Simulation summary

When a vacant O site with 2 fluorine atoms introduced, located close to where amorphous Al₂O₃ meets the (001) face of bixbyite In₂O₃ (site in bixbyite In₂O₃, depth 7.3 Å, origin at interface 1) is calculated with r²SCAN (remark: one site in one model; not checked against measurements), the binding energy (positive if bound) relative to 2 separate atoms of interstitial F 7.2 Å into the bixbyite In2O3 (Fermi level at the VBM of bixbyite In2O3) is 1.75 eV, the binding energy (positive if bound) relative to 2 separate atoms of interstitial F 7.2 Å into the bixbyite In2O3 (Fermi level at mid-gap of bixbyite In2O3) is 3.99 eV and the binding energy (positive if bound) relative to 2 separate atoms of interstitial F 7.2 Å into the bixbyite In2O3 (Fermi level at the CBM of bixbyite In2O3) is 3.99 eV.